Computed values

We ran DFT (PBEsol) on hafnium germanate (HfGeO₄) in C2/m and found that its G_Hill is 33.26 GPa, its Young's modulus (Voigt–Reuss–Hill average) is 92.91 GPa, its Poisson's ratio (Hill) is 0.397, its v_L (polycrystal) is 5.335 km s⁻¹ and its polycrystalline transverse sound velocity is 2.208 km s⁻¹.
We ran DFT (r2SCAN) on ruthenium mononitride (RuN) in P-62m (at the lattice parameters of TaN) and found that its magnetic moment is 0.40 μB/atom.
We ran MACE-MPA-0 (machine-learned potential) on Co₃Fe in Cmmm ((001)-plane biaxial strain: -2.4%) and found that its V/N is 10.9 Å3/atom.
We ran WC on titanium orthosilicate (TiSiO₄) in F-43m (under 2 GPa) and found that its conduction-band effective mass is 3.49 m_0.
When Ruddlesden-Popper Ba2SnO4 in I4/mmm (-1.2% biaxial strain in the (001) plane) is calculated with rigid-ion Morse (force field), the strain energy E_s is 3.312 meV/atom and the mean in-plane stress σ_∥ (positive = tensile) is -2.783 GPa.
When Cd5S4Se in R3m is calculated with DFT (PBEsol), the density is 5.016 g/cc, the mean nearest-neighbour distance is 2.536 Å, the unit-cell parameter a is 4.161 Å, the lattice parameter c is 50.95 Å and the mean bond length between the Cd site and its 4 nearest neighbours is 2.549 Å.
When AlMoN2 in P-3m1 (at 6 GPa) is calculated with DFT (PBE), the V/N is 9.1 Å3/atom.
We ran DFT (PBEsol) on In₃NPAs in P3m1 (remark: doubtful: it includes the strain energy of another functional's geometry) and found that its ΔE_f is 0.05 eV atom⁻¹.